DFT results

| Formula | Space group | Case | Functional | Remark | Result |
|---|---|---|---|---|---|
| RuCu3Al8 | Pm-3m | Zn substituting for Cu, 1 in 6 | HSEsol | - | DOS near EF (about ±0.4 eV) 0.334 states/eV per atom |
| Ti3FeRu5Si3 | Imm2 | - | DFT-HSE06 | doubtful: it includes the strain energy of another functional's geometry | TiFe2Si–TiRu2Si mixing energy (Fm-3m endmembers as reference) 15.90 meV/atom |
| AlCa2Zn7 | No. 115 | neutral V_Zn (site 3 of 5), pure-element reservoirs, 30-atom supercell | DFT-PBEsol | - | E_form 1.4 eV |
| HfSSe3Ta | No. 156 | neutral Ta_Hf, cell size N_atoms = 24 | DFT (LDA) | - | DOS near EF (about ±0.4 eV) 0.438 states/eV per atom |